Within r2SCAN+rVV10, GaAl4Sb5 (Imm2) is found to have an electrons per atom (filled shells, Ga 4s) of 1.1, a band centre from the valence band top (filled shells, Ga 4s) of -6.76 eV, an electrons per atom (filled shells, Ga 4p) of 2.0, an electrons per atom (filled shells, Al 3p) of 1.9, an electrons per atom (filled shells, Sb 5s) of 1.4 and a band centre from the valence band top (filled shells, Sb 5s) of -9.50 eV.

Ge13 Mn1 P1 Si17 (No. 6) was studied in r2SCAN, where its electrons per atom (filled shells, Si 3p) equals 2.7, its band centre from the valence band top (filled shells, Si 3p) equals -3.80 eV, its electrons per atom (filled shells, P 3p) equals 3.9 and its band centre from the valence band top (filled shells, P 3p) equals -3.41 eV.

Within r2SCAN, C1 Gd2 O7 Si1 (No. 2) is found to have an electrons per atom (filled shells, C 2p) of 1.4, a band centre from the valence band top (filled shells, C 2p) of -6.11 eV, an electrons per atom (filled shells, O 2p) of 4.9 and a band centre from the valence band top (filled shells, O 2p) of -2.70 eV.

Ta1 Te3 (No. 11) was studied in r2SCAN+rVV10, where its electrons per atom (filled shells, Ta 5d) equals 4.0, its band centre from the Fermi level (filled shells, Ta 5d) equals -2.91 eV, its electrons per atom (filled shells, Te 5s) equals 1.8, its band centre from the Fermi level (filled shells, Te 5s) equals -11.58 eV, its electrons per atom (filled shells, Te 5p) equals 4.2 and its band centre from the Fermi level (filled shells, Te 5p) equals -3.36 eV.

Within r2SCAN, F6 Ga1 Mg1 Tl1 (No. 74) is found to have an electrons per atom (filled shells, Tl 6s) of 1.9, a band centre from the valence band top (filled shells, Tl 6s) of -1.29 eV, an electrons per atom (filled shells, Tl 6p) of 0.3, a band centre from the valence band top (filled shells, Tl 6p) of -1.96 eV, an electrons per atom (filled shells, Ga 4s) of 0.4 and a band centre from the valence band top (filled shells, Ga 4s) of -5.55 eV.

Within r2SCAN+rVV10, Ce1 Pa1 Se3 (No. 62) is found to have an electrons per atom (filled shells, Se 4p) of 4.4 and a band centre from the Fermi level (filled shells, Se 4p) of -3.87 eV.

Rb3Ce2AcSe6 (C2/m) was studied in r2SCAN+rVV10, where its electrons per atom (filled shells, Ac 5f) equals 0.4, its band centre from the valence band top (filled shells, Ac 5f) equals -2.31 eV, its electrons per atom (filled shells, Se 4p) equals 4.8 and its band centre from the valence band top (filled shells, Se 4p) equals -2.50 eV.

C$_{7}$H$_{7}$ClN$_{2}$O$_{3}$ (No. 15) was studied in r2SCAN+rVV10, where its electrons per atom (filled shells, C 2p) equals 2.6, its band centre from the valence band top (filled shells, C 2p) equals -4.91 eV, its electrons per atom (filled shells, H 1s) equals 0.5, its band centre from the valence band top (filled shells, H 1s) equals -5.65 eV, its electrons per atom (filled shells, O 2p) equals 4.8 and its band centre from the valence band top (filled shells, O 2p) equals -3.43 eV.

Al4 Pt4 Th3 (No. 71) was studied in r2SCAN, where its electrons per atom (filled shells, Th 6d) equals 2.8, its band centre from the Fermi level (filled shells, Th 6d) equals -2.99 eV, its electrons per atom (filled shells, Th 5f) equals 0.6, its band centre from the Fermi level (filled shells, Th 5f) equals -2.32 eV, its electrons per atom (filled shells, Pt 5d) equals 8.9 and its band centre from the Fermi level (filled shells, Pt 5d) equals -4.09 eV.

K4 Pu3 Se8 Ti1 (No. 166) was studied in r2SCAN+rVV10, where its electrons per atom (filled shells, K 3p) equals 6.0, its band centre from the valence band top (filled shells, K 3p) equals -14.30 eV, its electrons per atom (filled shells, Pu 6d) equals 2.0, its electrons per atom (filled shells, Pu 5f) equals 5.3, its band centre from the valence band top (filled shells, Pu 5f) equals -0.77 eV and its electrons per atom (filled shells, Ti 3d) equals 2.5.

Within r2SCAN, Al1 Sn2 Zr5 (No. 140) is found to have an electrons per atom (filled shells, Sn 5p) of 3.1 and a band centre from the Fermi level (filled shells, Sn 5p) of -2.51 eV.

Al2 Pt1 Y1 Zn1 (No. 107) was studied in r2SCAN, where its electrons per atom (filled shells, Al 3p) equals 2.5 and its band centre from the Fermi level (filled shells, Al 3p) equals -3.46 eV.

Within r2SCAN, La1 Pt1 Si1 (No. 109) is found to have an electrons per atom (filled shells, Si 3p) of 2.9 and a band centre from the Fermi level (filled shells, Si 3p) of -2.79 eV.

Co5PtAl6 (Cmmm) was studied in r2SCAN, where its electrons per atom (filled shells, Co 3d) equals 8.1, its band centre from the Fermi level (filled shells, Co 3d) equals -1.99 eV, its electrons per atom (filled shells, Pt 5d) equals 9.0, its band centre from the Fermi level (filled shells, Pt 5d) equals -4.96 eV, its electrons per atom (filled shells, Al 3p) equals 2.3 and its band centre from the Fermi level (filled shells, Al 3p) equals -4.51 eV.

Within r2SCAN+rVV10, Br7 Cl1 Pu3 (No. 156) is found to have an electrons per atom (filled shells, Pu 6d) of 1.6, an electrons per atom (filled shells, Pu 5f) of 5.5, a band centre from the Fermi level (filled shells, Pu 5f) of -1.08 eV, an electrons per atom (filled shells, Br 4p) of 5.3, a band centre from the Fermi level (filled shells, Br 4p) of -4.11 eV and an electrons per atom (filled shells, Cl 3p) of 5.3.

Within r2SCAN+rVV10, CaY2ScBi4 (P2/m) is found to have an electrons per atom (filled shells, Y 4d) of 1.9, an electrons per atom (filled shells, Sc 3d) of 1.7, a band centre from the Fermi level (filled shells, Sc 3d) of -1.41 eV, an electrons per atom (filled shells, Bi 6s) of 1.7, a band centre from the Fermi level (filled shells, Bi 6s) of -10.22 eV and an electrons per atom (filled shells, Bi 6p) of 4.0.

C$_{10}$H$_{7}$ClN$_{4}$O$_{7}$ (No. 2) was studied in r2SCAN+rVV10, where its electrons per atom (filled shells, C 2p) equals 2.4, its band centre from the valence band top (filled shells, C 2p) equals -5.02 eV, its electrons per atom (filled shells, H 1s) equals 0.6, its band centre from the valence band top (filled shells, H 1s) equals -5.30 eV, its electrons per atom (filled shells, O 2p) equals 4.5 and its band centre from the valence band top (filled shells, O 2p) equals -3.28 eV.

Within r2SCAN, LaZn3Ge2 (C2/m) is found to have an electrons per atom (filled shells, Ge 4s) of 1.5, a band centre from the Fermi level (filled shells, Ge 4s) of -9.11 eV, an electrons per atom (filled shells, Ge 4p) of 3.5 and a band centre from the Fermi level (filled shells, Ge 4p) of -3.48 eV.

Within r2SCAN, Al1 Co2 Ge2 (No. 164) is found to have an electrons per atom (filled shells, Ge 4p) of 2.8 and a band centre from the Fermi level (filled shells, Ge 4p) of -4.50 eV.

Within r2SCAN+rVV10, Ba4 Cu12 Rb6 Se13 (No. 204) is found to have an electrons per atom (filled shells, Se 4p) of 5.2 and a band centre from the valence band top (filled shells, Se 4p) of -3.13 eV.

Within r2SCAN, Ca3 Pt1 Sr1 (No. 5) is found to have an electrons per atom (filled shells, Pt 5d) of 9.6 and a band centre from the Fermi level (filled shells, Pt 5d) of -3.24 eV.

Mn1 N6 Na3 Np2 (No. 12) was studied in r2SCAN, where its electrons per atom (filled shells, Mn 3d) equals 5.1, its band centre from the valence band top (filled shells, Mn 3d) equals -2.88 eV, its electrons per atom (filled shells, Np 6d) equals 1.9, its band centre from the valence band top (filled shells, Np 6d) equals -3.56 eV, its electrons per atom (filled shells, Np 5f) equals 3.8 and its band centre from the valence band top (filled shells, Np 5f) equals -1.47 eV.

Within r2SCAN, Al2 C1 Co1 Ta3 (No. 227) is found to have an electrons per atom (filled shells, C 2p) of 3.3 and a band centre from the Fermi level (filled shells, C 2p) of -4.91 eV.

Cl6 Li1 Ru1 Tl2 (No. 164) was studied in r2SCAN+rVV10, where its electrons per atom (filled shells, Tl 6s) equals 2.0, its band centre from the valence band top (filled shells, Tl 6s) equals -4.16 eV, its electrons per atom (filled shells, Tl 6p) equals 0.7, its electrons per atom (filled shells, Ru 4d) equals 6.6, its band centre from the valence band top (filled shells, Ru 4d) equals -2.42 eV and its electrons per atom (filled shells, Cl 3p) equals 5.4.